tantalum iron silicide (Ta3Fe2Si) [P2/m, #10] / DFT-r2SCAN / crystal density 13.06 g/cc / ΔE vs. competing phases 28 meV atom⁻¹ / E_coh per atom 6.65 eV/atom / Fermi-level density of states 0.54 per eV per atom
ordered Sr0.5Ca0.5S [Fd-3m, #227] / DFT-r2SCAN / crystal density 3.15 g/cc / ΔE vs. competing phases 13 meV atom⁻¹ / E_coh per atom 4.90 eV/atom
tin niobium oxide (Sn2Nb2O5) [P-1, #2] / r²SCAN+rVV10 / crystal density 5.83 g/cc / ΔE vs. competing phases 68 meV atom⁻¹ / E_coh per atom 6.07 eV/atom / Fermi-level density of states 0.07 per eV per atom
indium tungsten nitride (In2WN4) [Imma, #74] / DFT-r2SCAN / crystal density 8.50 g/cc / ΔE vs. competing phases 75 meV atom⁻¹ / E_coh per atom 4.74 eV/atom